| compound | symmetry | case | method | remark | defect formation energy [eV] |
|---|---|---|---|---|---|
| LiNb3O8 | P1 | neutral Nb vacancy (site 3 of 3), 36-atom cell, from the pure elements | LDA | doubtful: it includes the strain energy of another functional's geometry | 14.16 |